{"formula": "PdFeOTe(101) surface", "sg": "P4/nmm", "case": "7.0 Å film", "xc": "PBEsol+DMFT", "largest local d moment surviving at long times in the paramagnet [μ_B]": 3.588, "instantaneous d-shell moment (maximum over sites) [μ_B]": 3.646}
{"formula": "Fe3Sn", "sg": "P63/mmc", "case": "substitutional Mn impurity at the Sn site (Mn_Sn), 1 in 6", "xc": "PBEsol+DMFT", "largest local d moment surviving at long times in the paramagnet [μ_B]": 3.018, "instantaneous d-shell moment (maximum over sites) [μ_B]": 3.364}
{"formula": "MnCuGa(11-20) surface", "sg": "P-6m2", "case": "6.1 Å film", "xc": "PBEsol+DMFT", "largest local d moment surviving at long times in the paramagnet [μ_B]": 3.539, "instantaneous d-shell moment (maximum over sites) [μ_B]": 3.680}
{"formula": "Mg15Mn", "sg": "P-6m2", "case": "neutral Mg vacancy defect (Vac_Mg) (site 3 of 5), 48-atom cell", "xc": "PBEsol+DMFT", "largest local d moment surviving at long times in the paramagnet [μ_B]": 3.349, "instantaneous d-shell moment (maximum over sites) [μ_B]": 3.463}
{"formula": "ZrCr6P4", "sg": "P-6m2", "case": "neutral Zr-on-Cr antisite defect (Zr_Cr) (11-fold site), 33-atom cell", "xc": "PBEsol+DMFT", "largest local d moment surviving at long times in the paramagnet [μ_B]": 0.994, "instantaneous d-shell moment (maximum over sites) [μ_B]": 2.175}
{"formula": "WMnFe4", "sg": "F-43m", "xc": "PBEsol+DMFT", "largest local d moment surviving at long times in the paramagnet [μ_B]": 3.393, "instantaneous d-shell moment (maximum over sites) [μ_B]": 3.600}
{"formula": "MnRh4CuGa2", "sg": "P4/mmm", "xc": "PBEsol+DMFT", "remark": "not the ground state", "largest local d moment surviving at long times in the paramagnet [μ_B]": 3.860, "instantaneous d-shell moment (maximum over sites) [μ_B]": 3.983}
{"formula": "Rb2MoOBr5", "sg": "I4mm", "xc": "PBEsol+DMFT", "largest local d moment surviving at long times in the paramagnet [μ_B]": 0.933, "instantaneous d-shell moment (maximum over sites) [μ_B]": 1.762}